Simulation summary

With r2SCAN with HSE06 band edges, we obtain for aluminum on the gallium site (AlGa) in orthorhombic Ga$_3$Al$_2$P$_3$S$_3$ in Pmm2, #25 (2h site at (0.5, 0.17, 0.49), under the most favorable growth conditions for the defect) (remark: Its formation energy is below zero at every Fermi level, so either the crystal takes up this defect in bulk, or a competing phase that would limit it isn't listed) a formation energy with Fermi level in mid gap of -0.14 eV. With r2SCAN+rVV10, we obtain for orthorhombic V$_2$O$_5$ in Cmcm, #63 an exfoliation energy of 14.0 meV/Å², an exfoliation energy of 40 meV/atom, an exfoliation energy from a better stacking of 23.4 meV/Å² and a layer ionisation energy of 9.17 eV. With r2SCAN, we obtain for a random alloy of Nb3Te0.5Pt0.5 in Pm-3n an energy of formation of -0.3 eV per atom. With r2SCAN+rVV10 with HSE06 band edges, we obtain for Te on Ge's site in alpha-GeTe in R3m (remark: further charges may be stable) an emission width at 300 K (electron capture at charge +1) of 0.22 eV.